First-principles data

r²SCAN on HSE06 geometries gives the (In<sub>Hf</sub> + N<sub>O</sub>) complex in baddeleyite-type HfO<sub>2</sub> (charge +1, spin 1/2, on the O site with 3 Hf at a mean 2.08 Å, about C1 symmetry, nucleus: Hf with 7 O at 2.05 to 2.27 Å, 3.08 Å from the atom with the most spin) a local spin population from Voronoi analysis of 0.006 electrons.